DFT results

RPBE predicts that diffusion of the interstitial N along the Σ3 (111)[1-10] symmetric tilt grain boundary in CsCl-type NiAl (remark: not checked against measurements) has an energy change on moving the defect from bulk NiAl to the boundary (negative if energetically favourable) of -1.08 eV.